Simulation summary

Task: estimate the r2SCAN result for FeNiB2 in Amm2, #38.
Answer: enthalpy of formation -0.27 eV per atom

Q: What does r2SCAN give for MgTi3C2N2 in P-3m1, #164?
A: The enthalpy of formation is -1.27 eV per atom.

Task: estimate the r2SCAN result for V2B in I4/mcm, #140.
Answer: enthalpy of formation -0.61 eV per atom

Task: estimate the r2SCAN result for CaCu2O4 in I-42d, #122.
Answer: enthalpy of formation -1.37 eV per atom

Q: What does r2SCAN give for Cs2MgBr2Cl2 in I4/mmm, #139?
A: The enthalpy of formation is -2.07 eV per atom.

Task: estimate the r2SCAN result for Na3Lu5Ag2O10 in R-3m, #166.
Answer: enthalpy of formation -2.81 eV per atom

Task: estimate the r2SCAN result for La7Mg in Fm-3m, #225.
Answer: enthalpy of formation -0.02 eV per atom

Task: estimate the r2SCAN result for α-Y2Si2O7 in P-1.
Answer: enthalpy of formation -3.50 eV per atom

Task: estimate the r2SCAN result for Ag3PbRu4O12 in R3m.
Answer: enthalpy of formation -0.88 eV per atom

Task: estimate the r²SCAN+rVV10 result for Pr2CoSi in R3m, #160.
Answer: enthalpy of formation -0.38 eV per atom

Task: estimate the r2SCAN result for Li9W11N20 in C2/m, #12.
Answer: enthalpy of formation -0.79 eV per atom

Q: What does r2SCAN give for Ba2AlNbO6 in P-3m1, #164?
A: The enthalpy of formation is -3.22 eV per atom.

Q: What does r2SCAN give for Be4ZrN4 in P2/c?
A: The enthalpy of formation is -1.23 eV per atom.

Q: What does r2SCAN give for Rb3BaSrTaO6 in C2?
A: The enthalpy of formation is -2.54 eV per atom.

Q: What does r²SCAN+rVV10 give for Sb23O30F3 in Cm, #8?
A: The enthalpy of formation is -1.42 eV per atom.

Q: What does r2SCAN give for TaNb38O40 in P1, #1?
A: The enthalpy of formation is -2.21 eV per atom.